Computed values

ordered GaP₀.₄As₀.₆ (No. 5) / r2SCAN+D3(BJ)-ATM / CBM effective mass 0.08 m₀
CaMgSeS (Amm2), -3.6% uniaxial strain along [010], other dimensions held / MACE-MPA-0 (machine-learned potential) / E_strain 8.040 meV per atom / longitudinal stress in uniaxial tension (+) or compression (−) -3.045 GPa
B₂NP (No. 115), (110) plane strained biaxially by +1.5% / RS-DDH / calculated lowest direct band-gap energy E_dir 2.087 eV
ZnAg₂O₂ (No. 72) / DFT-r2SCAN (remark: doubtful) / ε(0) 7.0
HfRu₄Si₃ (No. 229) / DFT-HSE06 (remark: doubtful: it includes the strain energy of another functional's geometry) / ΔH_mix relative to RuSi (Pm3̄m) and RuHf (Pm3̄m) 3.878 meV per atom
MgTlP (P4/nmm) / PET-OMAD-S (machine-learned potential) (remark: without LO-TO splitting) / highest optical phonon frequency at Γ 301 1/cm
VNbCuO₆ (No. 1) / DFT-PBEsol / compression modulus 30 GPa
Pd₃Hg₂ (No. 12) / HISS / mean atomic volume 16.9 Å^3/atom
Co₃MoCr₂Ta₆ (No. 71) / SevenNet-l3i5 (machine-learned potential) / mean atomic volume 14.9 Å^3/atom
skutterudite cobalt triantimonide / PBEsol+DMFT / largest long-lived d-shell local moment in the paramagnetic state 0.000 μB / maximum instantaneous local moment of a d shell 1.318 μB
GaHg₂AgTe₄ (No. 121), (001) plane strained biaxially by +1.2% / DFT-PBEsol / mean atomic volume 32.3 Å^3/atom
CuPt-ordered GaP₀.₅As₀.₅, (0001) plane strained biaxially by -0.5% / GFN1-xTB (tight binding) / mean atomic volume 23.0 Å^3/atom
Lu₄C₃ (No. 220) / HISS / calculated lowest direct band-gap energy E_dir 1.549 eV / hole effective mass (harmonic mean over directions) 0.220 m₀
ordered Sc₀.₄In₀.₄Ga₀.₂N (No. 12) / DFT-r2SCAN / crystal density 6.620 g/cc / mean distance to the closest neighbouring atom 2.207 Å / lattice parameter a 10.63 Å / unit cell dimension b 3.200 Å / cell parameter along the c axis 7.790 Å / interaxial angle β in the conventional cell 119.6 deg
wurtzite-stannite HgCu₂GeS₄ / HISS / calculated energy gap 1.84 eV; vs experiment: band gap 1.6 eV (high-temperature orthorhombic)
Al₄RuTi (No. 65) / DFT-HSE06 / E_form -0.36 eV atom⁻¹